Computed values

We ran PBEsol + Landauer transport on Co at the Σ5 (310)[001] symmetric tilt grain boundary of Cu (fcc) (substitutional at Cu site, 1.24 solute atoms/nm²) (remark: the same calculation in r2SCAN missed its lab check on pure metals' clean boundaries; the functionals differ widely on the added resistance; what a magnetic solute adds depends strongly on the functional; may not be converged) and found that its segregation-induced change in GB specific resistance is 0.085 fΩ m², its specific resistance (resistance × area) is 0.236 fΩ m², its mean electron reflectance is 21.3 % and its G/A (Landauer) is 0.9024 ×10¹⁵ S/m².
We ran LAK + Landauer transport on the Ru-containing Σ = 17 (530)[001] symmetrical tilt boundary in BCC Mo (substitutional at Mo site, 3.46 solute atoms/nm²) (remark: the same calculation in r2SCAN missed its lab check on pure metals' clean boundaries; the solute changed the boundary's structure; may not be converged) and found that its segregation-induced change in GB specific resistance is -0.086 fΩ m², its specific resistance (resistance × area) is 0.850 fΩ m², its mean electron reflectance is 49.6 % and its G/A (Landauer) is 0.5830 ×10¹⁵ S/m².
We ran LAK + Landauer transport on the Al-decorated (11-24)[1-100] symmetric tilt grain boundary in hcp Ru (substitutional at Ru site, 1.55 solute atoms/nm²) (remark: the same calculation in r2SCAN missed its lab check on pure metals' clean boundaries; may not be converged) and found that its segregation-induced change in GB specific resistance is 0.064 fΩ m², its specific resistance (resistance × area) is 0.813 fΩ m², its mean electron reflectance is 59.0 % and its G/A (Landauer) is 0.7254 ×10¹⁵ S/m².
We ran r2SCAN + Landauer transport on Sc at the [1-10]-tilt Σ11 (113) symmetric grain boundary in fcc Rh (substitutional at Rh site, 8.35 solute atoms/nm²) (remark: this method missed its lab check on pure metals' clean boundaries; may not be converged) and found that its segregation-induced change in GB specific resistance is 0.742 fΩ m², its specific resistance (resistance × area) is 0.936 fΩ m², its mean electron reflectance is 68.8 % and its G/A (Landauer) is 0.7347 ×10¹⁵ S/m².